S on the Cl site (S(Cl)) in Ba3In2O5Cl2 (I4/mmm) (1 in 4) was studied in r2SCAN+D3(BJ)-ATM (remark: doubtful: the moment doesn't fit the electron count, so bands are partly filled on this k-mesh), where its total magnetic moment per cell equals 0.745 Bohr magnetons and its highest spin magnetic moment among all atomic sites equals 0.385 Bohr magnetons.

Within PBEsol, Sn on the Ga site (Sn(Ga)) in TiIrZnGa (F-43m) (1 in 8) (remark: doubtful: the moment doesn't fit the electron count, so bands are partly filled on this k-mesh) is found to have a total magnetic moment per cell of 0.573 Bohr magnetons and a highest spin magnetic moment among all atomic sites of 0.042 Bohr magnetons.

Ga on the Hg site (Ga(Hg)) (site 3 of 3) in Cd3Hg3S5Te (P3m1) (1 in 9) was studied in LDA (remark: doubtful), where its total magnetic moment per cell equals 0.000 Bohr magnetons and its highest spin magnetic moment among all atomic sites equals 0.000 Bohr magnetons.

Within PBEsol, H on the O site (H(O)) in scheelite-type yttrium vanadate (12.5% H) is found to have a total magnetic moment per cell of 1 Bohr magnetons and a highest spin magnetic moment among all atomic sites of 0.653 Bohr magnetons.